Computed values

According to GGA-PBE, cubic PdPt3 in Pm-3m has a density of 18.53 g/cm^3, an average nearest-neighbour interatomic distance of 2.798 angstrom, an a of 3.957 angstrom, a mean nearest-neighbour (NN) distance of platinum for a coordination number of 12 of 2.798 angstrom and a mean nearest-neighbour (NN) distance of palladium for a coordination number of 12 of 2.798 angstrom. At the GGA-PBEsol level, rhombohedral Sn5Si4Ge in R3m shows a density of 4.762 g/cm^3, an average nearest-neighbour interatomic distance of 2.545 angstrom, an a of 4.216 angstrom, a c of 52.91 angstrom, a mean nearest-neighbour (NN) distance of germanium for a coordination number of 4 of 2.499 angstrom and a mean nearest-neighbour (NN) distance of silicon for a coordination number of 4 of 2.535 angstrom.